According to HSE06, Ca$_3$Sn$_2$PbTe$_6$ (C2/m) (ε$_{biax}$ = +0.5% in the (001) plane) has a lowest optical phonon frequency at Γ (imaginary shown as negative) of -40.42 cm⁻¹.